DFT results

[TASK] interstitially incorporated C close to where the SiO₂ film meets the 4H-SiC(1-100) substrate, in amorphous SiO₂, 1.0 Å from interface 2, coordinated by 1 C and 3 Si in charge state +2 and by 1 C and 2 Si in charge state -2 (remark: one site in one model; a metastable level in HSE06; its depth differs with its charge; the same calculation in HSE06 missed its lab check): ε(+2/+1) − E_VBM, 4H-SiC = 0.20 eV
[HISS] interstitially incorporated C close to where the Al₂O₃ film meets the 4H-SiC(0001) substrate, 0.5 Å inside the a-Al₂O₃ layer from interface 2, the (000-1) C face of 4H-SiC, (1 C, 3 Si) bonding in the +2 charge state, (2 Al, 1 C, 1 Si) in the -4 charge state (remark: one site in one model; a metastable level in HSE06; includes a wider rearrangement of the stack; its depth differs with its charge; the same calculation in HSE06 missed its lab check): ε(+2/+1) − E_VBM, 4H-SiC = 1.40 eV, ε(+1/0) − E_VBM, 4H-SiC = 0.94 eV